zinc blende ZnS (space group F-43m, No. 216), (110) surface plane, 5.7 Å film
functional: r²SCAN
E_surf: 0.6 J m⁻²

rhombohedral GaP (space group R-3m, No. 166), Ga_P^×, 28-atom cell, Ga-rich
functional: LDA
remark: doubtful: it includes the strain energy of another functional's geometry
ΔEf: 1.1 eV

monoclinic InBr3 (space group C2/m, No. 12), ultrathin sheet, 1 layer
functional: r²SCAN+D3(BJ)
theoretical band gap: 3.6 eV

orthorhombic MnVO4 (space group Pmn21, No. 31), (100) surface plane, 7.2 Å film
functional: PBE
E_surf: 0.7 J m⁻²

tetragonal CoNiSn4 (space group P4/mmm, No. 123), Fe_Ni, 1 in 4
functional: MACE-MPA-0 (machine-learned potential)
substitution energy: 0.8 eV

face-centered cubic Ru, (111) surface plane, 8.7 Å film
functional: PBE
WF: 4.9 eV
expt.: Ru (hcp, P63/mmc): work function 4.71 eV (298 K)

In3GaTe2Se2 (space group P3m1), Ge substituting for In (next to 1 In and 3 Te), 1 in 12
functional: r²SCAN+D3(BJ)
a: 4.100 Å
cell parameter along the c axis: 17.12 Å
average of the 4 shortest interatomic distances from the doping site: 2.731 Å
relative change in volume per atom: -0.632 %

rhombohedral InAlO3 (space group R3c, No. 161)
functional: MACE-MPA-0 (machine-learned potential)
bulk elastic modulus: 167 GPa